DFT results

When B4CO4 (I-4, tetragonal) is calculated with MVS, the calculated band gap is 6.4 eV.
When Al2SbBi(110) surface (I-42d, tetragonal) (film 8.8 angstroms in thickness) is calculated with sX-LDA, the calculated band gap is 0.9 eV.
When the (10-10) surface of MnCuGa (P63/mmc) (10.6 Å film) is calculated with DFT (r2SCAN), the calculated band gap is 0.0 eV.
We ran DFT (r2SCAN) on calcium gold phosphide (CaAu4P2) (P42/mnm, tetragonal) and found that its calculated band gap is 0.0 eV.
We ran r2SCAN+rVV10 on the (001) surface of IrNi2 (I4/mmm) (15.4 Å film) and found that its calculated band gap is 0.0 eV.
We ran HISS on rubidium beryllium iodide (RbBeI3) (C2/m, monoclinic) and found that its calculated band gap is 5.3 eV.
When the (001) face of niobium germanide (NbGe) (P213, cubic) (film 12.7 angstroms in thickness) is calculated with hybrid DFT (HSE06), the calculated band gap is 0.0 eV.
When lithium zirconium selenide (LiZrSe2) (P-3m1, trigonal) is calculated with DFT (PBEsol), the calculated band gap is 0.0 eV.